Calculations on the V(Sb)⁰ defect (6-fold site) in ordered Sb₂S₁.₅Te₁.₅ [P1̄] (supercell size: 30 atoms, reference: pure elements) with LDA (remark: doubtful: it includes the strain energy of another functional's geometry) yield a ΔE_f of 1.04 eV.